Crystal & System & Method & Remark & Result \\
\hline
As dopant on the N sublattice at the (21$\bar{3}$0)-plane 180° domain wall in wurtzite AlN & stepped IDB* (a kink each 2½ cells), propagating through movement of those kinks, net defect charge 0, one defect in each 82 Å² of wall & PBEsol on r2SCAN+rVV10 geometries & not checked against measurements & barrier for the wall to step through the defect (easier direction) 0.704 eV; barrier for the wall to step through the defect (harder direction) 0.725 eV; highest overall climb for the wall to pass the defect (easier direction) 1.141 eV; highest overall climb for the wall to pass the defect (harder direction) 1.187 eV; barrier for the same area of wall without the defect 0.940 eV \\
dissociation of gas-phase SiCl$_3$(NH$_3$) on electron capture into neutral Cl and a loose fragment complex of overall formula SiCl$_2$(NH$_3$)⁻ & - & PBE0-D3(BJ)//ωB97X-D3(BJ) & not checked against measurements & thermochemical threshold energy at 0 K 1.78 eV \\
Ru(CO)$_4$ adspecies on the Al termination of RuAl(100) & - & RPBE//rev-vdW-DF2 & the same calculation in rev-vdW-DF2 missed its lab check on binding energies & harmonic free energy of adsorption at 10 Pa (200 °C) -0.62 eV; harmonic free energy of adsorption at 10 Pa (300 °C) -0.34 eV; harmonic free energy of adsorption at 10 Pa (400 °C) -0.07 eV \\
AlH* + * → Al* + H* on Mo(110), with * a surface site & - & optB88-vdW//rev-vdW-DF2 & this method puts whole depositions too far uphill & reaction energy (each species adsorbed separately) -0.37 eV \\